Computed values

Crystal & Symmetry & Method & Result \\
\hline
AlCuRh$_{2}$ & P4/mmm & r2SCAN & electronic DOS in a window of about ±0.4 eV centered on the Fermi energy 0.808 states/eV per atom \\
ordered VNi$_{5}$As$_{0.5}$P$_{0.5}$ & I4/mmm & PBEsol & electronic DOS in a window of about ±0.4 eV centered on the Fermi energy 0.986 states/eV per atom; spin polarization around the Fermi energy 23.95 %; largest local magnetic moment (spin contribution) 0.657 Bohr magnetons; enthalpy of mixing ΔH$_{mix}$ from the P4/mmm end members VNi$_{5}$As and VNi$_{5}$P 11.10 meV per atom \\